Computed values

Formula	Space group	System	Functional	Remark	Result
amorphous oxide with a metal composition of In:Ga:Zn = 1:1:4	-	O atom (bonded to 1 Ga and 2 Zn; to 1 Ga and 3 Zn without the defect; 3.51 Å from the defect) at an O vacancy with one H 4.2 Å away (charge -1; as H on metal; the missing O was bonded to 4 Zn; the metals nearest to the vacant site are Zn at 1.5 Å, Zn at 1.7 Å, In at 2.1 Å, Zn at 2.7 Å and Zn at 3.3 Å)	LAK on r2SCAN geometries	such values missed their lab check; a learned potential made the glass; it may ionize in a larger cell; metals trap two of the electrons, and in HSE06 such forms are almost never as stable as charge +1	electric quadrupole coupling constant C_Q of the O-17 nucleus 3.68 MHz
HfZrO4	Pc	F on O's site next to Ti on Hf's site, polar orthorhombic phase, Hf and Zr in alternate (001) planes, charge -1, spin 1, on the O site with 2 Hf and 1 Zr at a mean 2.11 Å, about C1 symmetry, nucleus: Zr with 7 O at 2.05 to 2.26 Å, 3.89 Å from the atom with the most spin	hybrid DFT (HSE06)	not checked against measurements; the sign means little, as η is near 1	e²qQ/h (⁹¹Zr) 15.5 MHz; quadrupolar asymmetry parameter ηQ 0.97
Si0.5Ge0.5(100)-p(2×2) (clean, asymmetric-dimer model)	-	N atom (bonded to 3 H, and to Si of the surface) of intact adsorbed NH3, 0.82 nm⁻² coverage	HSE06 ΔSCF on r2SCAN+rVV10 geometries	one random arrangement of the alloy	binding energy Eb of the nitrogen 1s level with respect to the vacuum level of the surface without adsorbates (calibrated to one measured line) 406.72 eV
a shorted capacitor of wurtzite Al0.67Sc0.33N (0001) between Pt(111) electrodes	-	8 cation planes thick, ordered alloy with zigzag chains of the rarer cation, at +1% biaxial strain, fcc Pt strained to fit the film, abrupt single-domain model	spin-polarized r2SCAN+rVV10 on geometries relaxed without spin	the same calculation in HSE06 missed its lab check	electron SBH at the interface on the tail side of the polarization vector 1.74 eV; Φn (P pointing toward the interface) 1.94 eV; hole barrier Φh at the interface with negative bound polarization charge 1.33 eV; Φp (P pointing toward the interface) 1.13 eV
InMe3 adsorbed on fluorinated MgO(111), with 13.1 bridging F per nm²	-	non-dissociative adsorption, θ = 1.09 nm⁻²	r2SCAN+rVV10	not checked against measurements	Ead (negative values indicate attraction to the surface) -0.47 eV
short-circuited Mo(110)/Hf0.5Zr0.5O2(001)/Mo(110) capacitor with a polar Pca2_1 film	-	8 cation planes thick, ordered alloy, bcc Mo strained to fit the film, abrupt single-domain model, polarization counted from cubic fluorite, with Ti in place of all the outermost cations at its top interface, polarized toward the top interface	PBEsol on r2SCAN+rVV10 geometries	not checked against measurements	out-of-plane internal field E_int in the film (positive if parallel to the polarization) 2.8 MV/cm
Ga-Zn-O in the amorphous phase (Ga:Zn at. ratio 1:1)	-	Zn atom (bonded to 4 O at 1.85 to 2.41 Å), quenched structure 8, no defects	r2SCAN with semicore states	such values missed their lab check; a learned potential made the glass	nuclear quadrupole coupling constant C_Q of ⁶⁷Zn 42.5 MHz
reaction Cu(hfac)* + H* → Cu* + Hhfac* on Al/Cu-terminated η2-CuAl(001) (axes b < c < a)	-	Hhfac: hexafluoroacetylacetone (enol), hfac: hexafluoroacetylacetonate	harmonic transition-state theory on rev-vdW-DF2	this method missed its lab check on barriers; the saddle is only one stage's, and another may be higher; DFT didn't follow the whole path	log₁₀(k1/s⁻¹), forward step, per site with θ = 1 for each adsorbed reactant, T = 200 °C -2.3; log₁₀(k1/s⁻¹), forward step, per site with θ = 1 for each adsorbed reactant, T = 300 °C 0.4; log₁₀(k1/s⁻¹), forward step, per site with θ = 1 for each adsorbed reactant, T = 400 °C 2.3; log₁₀(k_−1/s⁻¹), reverse step, per site with θ = 1 for each reacting adsorbate, T = 300 °C 5.5
reaction in which HF2⁻, accompanied by NH4⁺, splits the Si–N bond of the silicon nitride model fragment Si(NHSiH3)F2-NHSiH3 in an aqueous medium	-	3 additional explicit water molecules, 1 M preassociated etchant, associative pathway	PBE0-D3(BJ)/SMD//B3LYP-D4	this method missed its lab check	Int3 adduct free energy vs. free reactants (25 °C) -20.8 kJ mol⁻¹; Gibbs free energy of the fourth intermediate (adduct) relative to the separated reactants at 25 °C -22.5 kJ mol⁻¹; Gibbs free energy of the fourth transition state (Si-N bond cleavage) relative to the separated reactants at 25 °C -5.6 kJ mol⁻¹; G(product complex) − G(separated reactants) at 25 °C -37.2 kJ mol⁻¹
amorphous MgAl2O4	-	one H2 molecule	transition-state theory on rev-vdW-DF2 on r2SCAN+rVV10 geometries	not checked against measurements; a learned potential made the glass; uncertain by an order of magnitude or more; a real film may be far more permeable; in some cells a lower path may be missing	log10 permeability in mol/(m s Pa) at 25 °C (dilute-gas limit, median of 5 cells) -46.5; log10 permeability in mol/(m s Pa) at 200 °C (dilute-gas limit, median of 5 cells) -34.3; log10 permeability in mol/(m s Pa) at 400 °C (dilute-gas limit, median of 5 cells) -28.1
Mg in place of one Ta atom 3.3 Å below the N-terminated ε-TaN(10-11) surface	-	-	r2SCAN+rVV10 on rescaled rev-vdW-DF2 geometries	the same calculation in rev-vdW-DF2 missed its lab check on pure metals	substitutional formation energy E_form (Mg supplied by solid magnesium, Ta removed to solid tantalum) 2.05 eV
clean (110) surface of GaSb	-	reaction Ga(CH3)3(g) → Ga(CH3)2* + CH3* (dissociative adsorption; Ga(CH3)2 goes to the Sb atom and CH3 to the Ga atom) at two bonded surface atoms (bare Ga and bare Sb), surface supercell of 1.58 nm²	r2SCAN+rVV10	this method missed its lab check on barriers	surface reaction barrier from the adsorbed reactant, E_act 0.20 eV; transition state energy with respect to the isolated reactants -0.67 eV; reverse barrier height Eb,rev 0.56 eV; energetic span δE, max(Ej − Ei) with state j after state i 0.20 eV
Ir(111) (clean)	-	band of the Ir-H stretch of IrH bonded to 9 Ir and Si (one mode per cell) at the reacting site before the step SiH3* → SiH2* + H* (earlier: SiH4 dissociates at its bond to H), simulation cell of 1.0 nm²	rev-vdW-DF2	not checked against measurements; one H had left the Si atom beforehand, which the equation doesn't show	integrated IR absorption intensity per cell, polarised along the surface normal 0.2 km/mol
BPSG dielectric containing three boron and two phosphorus atoms per 14 silicon atoms (represented by Si28B6P4O75)	-	reaction P=O + HCl → P(Cl)-OH of one molecule with one P=O bond, d(P=O) = 1.45 Å, bond selected for a low-lying TS and product, attacked P 4-fold coordinated by O, double-bonded O 1-fold coordinated by P	r2SCAN on r2SCAN+rVV10 geometries	the same calculation in r2SCAN+rVV10 missed its lab check on reaction energies; the glass is a bond-switching model	product-state energy with the free molecule plus empty glass as the zero of energy (negative = more stable) 0.54 eV
wurtzite GaN	P63mc	Fe on Ga's site next to interstitial F, charge -1, spin 5/2, about Cs symmetry, nucleus: N with 3 Ga at 1.94 to 1.95 Å and 1 Fe at 1.98 Å, 1.98 Å from the atom with the most spin	r2SCAN on HSE06 geometries	-	¹⁴N quadrupole coupling constant e²qQ/h -1.12 MHz; Voronoi spin population of the atom 0.142 electrons
La on Zr's site in a stack of amorphous ZrO2 between TiN(001) electrodes with 5.2 more O per nm²	-	2.7 Å from the electrode's outer plane at interface 1, at a site bonded to 1 N + 6 O, 8.6×10¹³ per cm²	DFT-PBEsol	one site in one model; not checked against measurements	formation energy E_form at the metal electrode's Fermi level (chemical potentials from dhcp La and hcp Zr) 0.08 eV
initial complex of SnH3(CH3) with AlH3 on the gas-phase ligand-exchange pathway to SnH4 + AlH2(CH3)	-	multiplicity = 1	PBE0-D3(BJ)//ωB97X-D3(BJ)	not checked against measurements	enthalpy minus the summed enthalpies of the isolated reactants, all at 298 K -40.8 kJ mol⁻¹
In-Zn-O in the amorphous phase (In:Zn at. ratio 1:5)	-	Zn atom (bonded to 4 O; 3.76 Å from the defect) at an O vacancy (charge +2; the missing O was bonded to 4 Zn; nearest metals Zn at 2.0 Å, Zn at 2.1 Å, Zn at 2.3 Å, Zn at 2.5 Å and Zn at 3.3 Å)	LAK on r2SCAN geometries	such values missed their lab check; a learned potential made the glass; includes a lasting rearrangement of the glass	nuclear quadrupole coupling constant C_Q of ⁶⁷Zn 17.6 MHz
gaseous RuMeF	-	name: fluoro(methyl)ruthenium	binary-encounter-Bethe (BEB) theory on G0W0 levels//ωB97X-D3(BJ)	not checked against measurements	total electron ionization (EI) cross-section maximum 10.3 Å²; E(σ_max) for electron-impact ionization 82 eV
Mo	Im-3m	brittle cleavage along a (100) sheet of Pt solutes occupying Mo lattice sites, 2.52 Pt atoms/nm² (1 per 4 primitive surface cells), charge-neutral supercell, cleaved between atomic layers 1.58 Å apart	PBEsol on rescaled r2SCAN geometries	not checked against measurements; may be of another magnetic state	ideal work of separation to form two relaxed surfaces 6.18 J m⁻²
amorphous Si3N4 with 4.3 F and 4.3 NH per nm²	-	etch step (*N)2SiF2 + H(g) → (*N)SiF2• + *NH (H• breaking the Si-N back bond, from the N side; once the site has reacted with 1 HF), at a site with one Si that starts bonded to F at 1.58, F at 1.58, N at 1.72 and N at 1.74 Å, whose 1.74 Å bond breaks, 1.16 nm² cell	RPBE//r2SCAN+rVV10	r2SCAN+rVV10 missed its lab check on barriers; a lower path may exist; its edge-sharing tetrahedra may be unusually reactive; one patch of a glass that a learned potential made; one site of one small amorphous model; semilocal DFT tends to lower or remove radicals' barriers; the surface is metastable, as it has a lower form	E(TS) − E(adsorbed reactants) 1.09 eV; barrier height relative to the separated reactants 1.18 eV; back-reaction barrier 1.72 eV; overall barrier height (largest energy of any state relative to any preceding state) 1.18 eV
non-crystalline HfO2 carrying 6.7 OH per nm² of surface	-	Se atom (bonded to 2 H, and to Hf of the surface) of intact adsorbed H2Se, 0.84 nm⁻² coverage	r2SCAN ΔSCF on r2SCAN+rVV10 geometries	its lab check passed, but had no case like this; one small patch, and a learned potential made the glass; its calibration, in a metal, may not carry over	binding energy Eb of the selenium 3d5/2 level with respect to the vacuum level of the surface without adsorbates (calibrated to one measured line) 61.01 eV
short-circuited Mo(110)/ZrO2(001)/Mo(110) capacitor with a polar Pca2_1 film	-	8 cation planes thick, bcc Mo strained to fit the film, abrupt single-domain model, polarization counted from cubic fluorite, with 1/2 O added and 1/2 H added for each outermost cation at its top interface, polarized toward the top interface	RPBE on r2SCAN+rVV10 geometries	the same calculation in HSE06 missed its lab check	electron SBH at the interface on the tail side of the polarization vector 1.24 eV; Φn (P pointing toward the interface) 1.17 eV; hole barrier Φh at the interface with negative bound polarization charge 2.71 eV; Φp (P pointing toward the interface) 2.77 eV
Ni	Fm-3m	freestanding 0.4-nm-thick (111)-oriented thin film, 2-layer slab	DFT-PBEsol	this method missed its lab check on elements' work functions	workfunction ϕ 5.19 eV
amorphous La2O3 on an amorphous HfO2 substrate	-	O atom (bonded to 4 La at 2.37 to 2.52 Å; 2.7 Å from the defect's centre; 3.1 Å into the amorphous La2O3 from the interface) at an O vacancy (charge +1; spin moment 1 μB; 3.5 Å into the amorphous La2O3 from the interface) in a stack	r2SCAN ΔSCF on HSE06 geometries	atoms' shifts narrowly missed their lab check; one small model of the interface; the mean of any spin-split line	O 1s CLS vs. the same atom with the defect absent 0.05 eV
aqueous cleavage of the Si-O bond of Si(OSiH3)2(O⁻)-OSiH3 (a cluster model of SiO2 in an alkali) by HF2⁻	-	1 M etchant, 3 more waters treated explicitly, associative channel	PBE0-D3(BJ)/SMD//B3LYP-D4	this method missed its lab check; continuum solvation is poor at so high a charge	largest free energy barrier at 25 °C measured from the reactants or any preceding minimum 50.6 kJ mol⁻¹; log10 of the Eyring rate constant per bond (s⁻¹) at 25 °C and 1 M etchant 3.9
α-quartz SiO2	P3221	Hf on Si's site next to interstitial Cu, charge 0, spin 1/2, about C1 symmetry, nucleus: Si with 4 O at 1.59 to 1.62 Å, 4.72 Å from the atom with the most spin	r2SCAN on HSE06 geometries	this charge is never the stable one	Voronoi spin population of the atom 0.002 electrons
hexagonal La2O3	P-3m1	Cr replacing La, charge -2, spin 5/2, about C1 symmetry, nucleus: La with 7 O at 2.35 to 2.95 Å, 3.37 Å from the atom with the most spin, mean of 2 alike	DD-PBE0 on HSE06 geometries	this charge is never the stable one; the ground state is unsure	Voronoi spin population of the atom 0.022 electrons
Cu(111) (clean surface)	-	Si atom (bonded to N and 3 C) of intact adsorbed SiMe3(NH2), 1.14 nm⁻² coverage	PBEsol ΔSCF on r2SCAN+rVV10 geometries	not checked against measurements; the hole is probably overscreened in this small cell	core-level Si 2p3/2 binding-energy shift (relative to Si bonded to N and 3 C in gaseous SiMe3(NH2), after adding the adsorbate-free surface's work function) -0.06 eV
AlN	-	missing Al atom paired with Ga replacing Al, charge 0, spin 3/2, about Cs symmetry, nucleus: Al with 4 N at 1.86 to 1.89 Å, 1.86 Å from the atom with the most spin, mean of 2 alike, the higher in isotropic coupling's size of 2 such	hybrid DFT (HSE06)	the isotropic part lacks core polarization	smallest-magnitude principal value of the ²⁷Al hyperfine tensor -7.82 MHz; aluminum-27 A-tensor principal value ranked second by magnitude -8.93 MHz; largest-magnitude principal value of the ²⁷Al hyperfine tensor -9.04 MHz
In_i near the a-Al2O3/a-InGa3Zn2O8 interface	-	1.7 Å from interface 1 on the a-InGa3Zn2O8 side, q = +3: 5 O neighbours, q = +1: 3 O + 1 Zn neighbours	DFT (r2SCAN)	one site in one model; shallow levels aren't counted; includes a wider rearrangement of the stack	stable charge state across the a-InGa3Zn2O8 band gap 3 e
Ba- and Mo-codoped o-HfO2 (Pca2₁), Ba at 3.12% and Mo at 3.12% of the cation sublattice	-	stress-free, one SQS (Hf30BaMoO64), homogeneous switching, polar layers become spacers and spacers become polar	DFT-PBEsol	not checked against measurements	relative energy of the reversed state (initial state = 0, dopants not redistributed) 1.5 meV per formula unit; spontaneous polarization Ps (half the switched charge along c) 52.9 μC/cm2